{"compound": "cinnabar (mercury(II) sulfide)", "space_group": "P3221, #154", "method": "r2SCAN+rVV10", "average electron effective mass [m_e]": 0.53, "experiment": "HgS (β, F-43m): electron mass = 0.028 m_e"}
{"compound": "Ba6P2NSe", "space_group": "P21/c", "method": "r2SCAN+rVV10", "formation energy [eV atom⁻¹]": -1.2}